Computed values

compound & symmetry & method & remark & bulk modulus B [GPa] \\
\hline
tetragonal cesium silver hydride (CsAgH$_{3}$) & I4/mmm, No. 139 & PET-OMat-S (machine-learned potential) & - & 10 \\
orthorhombic VMoPtNi intermetallic & Pmmm, No. 47 & GGA-PBEsol & - & 265 \\
YCd2AsO6 & R3 & SevenNet-0 (machine-learned potential) & - & 139 \\
Mn2FeMoO6 & R3 & MACE-MPA-0 (machine-learned potential) & doubtful: it relaxed to a cell whose proportions differ from the given one's by over 8% & 108 \\
HfMoSe3Te & P3m1 & rev-vdW-DF2 & - & 42 \\
rhombohedral ordered CoPSe$_{0.75}$S$_{0.25}$ & R3, No. 146 & GGA-PBEsol & - & 164 \\
tetragonal Zr$_{2}$MoPd intermetallic & P4/mmm, No. 123 & HSE06 & - & 150 \\
TiVGe & P-62m & GGA-PBEsol & - & 163 \\
cubic ordered RbCl$_{0.25}$Br$_{0.75}$ & Pm$\bar{3}$m, No. 221 & PET-MAD-S 1.6 (machine-learned potential) & - & 13 \\
MgMnNi2C & P4/mmm & GGA-PBEsol & not the ground state & 186 \\
tetragonal AgIn$_{2}$SbS$_{2}$ & I$\bar{4}$m2, No. 119 & PET-MAD-S 1.6 (machine-learned potential) & - & 48 \\
monoclinic ordered In$_{3}$AsSe$_{1.5}$S$_{0.5}$ & C2, No. 5 & GGA-PBEsol & - & 66 \\
orthorhombic scandium molybdenum nitride (ScMoN$_{3}$) & Ama2, No. 40 & PET-OMat-S (machine-learned potential) & - & 134 \\
Ir2Si & Fm-3m & LDA & - & 288 \\
trigonal Mg$_{2}$Zn$_{4}$S$_{5}$Te & P3, No. 143 & PET-MAD-S 1.6 (machine-learned potential) & - & 63 \\
Mg3ZnSi2S8 & R-3m & GGA-PBEsol & - & 84 \\
PtAu2Cu & Cmmm & PET-OMat-S (machine-learned potential) & - & 162 \\
rhombohedral barium silver arsenide (Ba$_{2}$AgAs) & R$\bar{3}$m, No. 166 & HSE06 & - & 19 \\
orthorhombic Ni$_{3}$RhAl$_{6}$ intermetallic & Amm2, No. 38 & MACE-MPA-0 (machine-learned potential) & - & 156 \\
trigonal magnesium aluminum tin oxide (MgAl$_{2}$SnO$_{6}$) & P$\bar{3}$m1, No. 164 & rVV10 & - & 90 \\
Sc2OS2 & Cmc21 & MACE-MPA-0+D3(BJ) (machine-learned potential) & - & 109 \\
hexagonal barium nickel arsenide (BaNiAs) & P$\bar{6}$m2, No. 187 & PET-OMat-S (machine-learned potential) & - & 59 \\
tetragonal PdNi$_{2}$Zn intermetallic & P4/mmm, No. 123 & MACE-MPA-0 (machine-learned potential) & - & 150 \\
tetragonal cobalt iron antimonide (CoFeSb) & P4/nmm, No. 129 & PET-OMat-S (machine-learned potential) & - & 94 \\
Sr2AgSb & R-3m & GGA-PBEsol & - & 38 \\
triclinic cesium zinc fluoride (Cs$_{3}$ZnF$_{6}$) & P$\bar{1}$, No. 2 & PET-MAD-S 1.6 (machine-learned potential) & doubtful & 35 \\
Ag2CuRu & I-4m2 & GGA-PBEsol & - & 154 \\
Hf2TiV6Mn3 & Immm & PET-OMat-S (machine-learned potential) & - & 169 \\
rhombohedral Ti$_{3}$Mo$_{3}$RhCu intermetallic & R3, No. 146 & GGA-PBEsol & - & 207 \\
hexagonal titanium ruthenium telluride (Ti$_{6}$RuTe$_{2}$) & P$\bar{6}$2m, No. 189 & PET-OMat-S (machine-learned potential) & - & 113 \\
tetragonal lithium barium titanium oxide (Li$_{2}$BaTiO$_{4}$) & I$\bar{4}$2m, No. 121 & rigid-ion Morse (force field) & - & 73 \\
tetragonal VZrCN & P4/nmm, No. 129 & GGA-PBEsol & - & 264 \\